{"compound": "CsErSe4", "space_group": "No. 125", "system": "uniaxial strain ∥ [001]: +0.8%", "method": "SevenNet-l3i5 (machine-learned potential)", "remark": "not the ground state", "E_strain [meV/atom]": 0.225, "uniaxial stress (+ tensile, − compressive) [GPa]": 0.295}